Calculated properties

MnCoPt2Ni2 (space group P2/m), (001) surface, 6.3 Å film; DFT-LDA; E_vac − E_F: 5.4 eV
Al3CuCoRh (010) surface (space group Amm2), 10.4 Å thick; HSE06 hybrid DFT; E_vac − E_F: 4.8 eV
CuPdHfSi2 (100) surface (space group I-4m2), 3.8 Å thick; DFT (PBEsol); E_vac − E_F: 4.4 eV
Bi2Ti3HfP2 (11-20) surface (space group P3m1), 9.2 Å thick; r2SCAN meta-GGA; E_vac − E_F: 4.2 eV
Ti2NbIn (space group P4/mmm), (110) surface, 7.1 Å film; MS1; E_vac − E_F: 4.3 eV
Y2Sb (100) surface (space group P4/nmm), 8.8 Å thick; DFT-LDA; E_vac − E_F: 3.5 eV
WSTe (space group P63mc), 2D form, 4 layers thick; optB88-vdW (remark: doubtful); E_vac − E_F: 3.2 eV
Pd3Mo (11-20) surface (space group R-3m), 6.9 Å thick; DFT (PBEsol); E_vac − E_F: 4.6 eV